Rh₂AgSn₂ intermetallic, film with its surfaces parallel to the (100) planes, about 11 Å thick (on the ordered crystal's own axes), with Pd for the outermost Rh
functional: LDA
mean density of states in a window of roughly ±0.2 eV centred on E_F: 0.518 states/eV per atom

ThZrTiO6 [Cm], neutral Ti-on-Th antisite, 36-atom cell
functional: HSE06
mean radial shift ⟨Δr⟩ of the defect's first neighbours (negative if inward): -0.257 Å
maximum host-atom displacement: 0.511 Å

Ti3Ru4Zn [R-3m]
functional: r2SCAN
V/N: 14 A^3/atom

La1 Nb1 O1 P1(100) [P4/nmm, tetragonal], 6.0 Å film
functional: HSE06
calculated energy gap: 0.0 eV

niobium aluminum carbide (Nb₄AlC₂) [Cmcm, orthorhombic], Ge replacing Al (Ge_Al), 1 in 4
functional: optB88-vdW
mean density of states in a window of roughly ±0.4 eV centred on E_F: 0.430 states/eV per atom

YbPb [P4/mmm], (110) surface, 7.5 Å film
functional: r2SCAN
workfunction: 3.5 eV

H4 I1 P1 [P4/nmm, tetragonal], 2D sheet, 3 layers
functional: HSE06+D3
electron affinity χ: 3.2 eV

tantalum molybdenum carbide (Ta₆MoC₇) [C2/m, monoclinic], neutral vacant Ta site (Va_Ta) (site 1 of 3), 42-atom cell, from the pure elements
functional: SG4
remark: doubtful: it includes the strain energy of another functional's geometry
ΔE_f: 4.4 eV

SrMg₆La₅ intermetallic [C2/m, monoclinic], neutral vacant Mg site (Va_Mg) (next to 6 La, 6 Mg and 2 Sr), 24-atom cell
functional: r2SCAN
mean density of states in a window of roughly ±0.4 eV centred on E_F: 1.055 states/eV per atom

C8 Si7 W1 [Pm, monoclinic], Ge replacing C (Ge_C) (site 2 of 8), 1 in 16
functional: r2SCAN
mean density of states in a window of roughly ±0.4 eV centred on E_F: 0.156 states/eV per atom

ZnGaBi intermetallic [F4̄3m, cubic], (110) facet, 9.3 Å film
functional: r2SCAN
specific surface energy: 0.4 J/m^2

ordered Sc₀.₇₅In₀.₂₅N(001) [Pmmn, orthorhombic], 12.7 Å film
functional: HSE12
ionization potential (IP): 4.9 eV

ordered In₀.₈Ga₀.₂N(100) [Imm2, orthorhombic], 5.2 Å film
functional: HSEsol
ionization potential (IP): 5.7 eV

hafnium palladium silicide (HfPd₂Si₂) [I4/mmm, tetragonal], (100) facet, 3.9 Å film
functional: WC
workfunction: 4.6 eV

TiNbMnRu intermetallic [P4mm, tetragonal]
functional: HSE06
mean density of states in a window of roughly ±0.4 eV centred on E_F: 0.225 states/eV per atom

TiRh4In2Ga [P4/mmm]
functional: PBEsol
mean density of states in a window of roughly ±0.4 eV centred on E_F: 0.515 states/eV per atom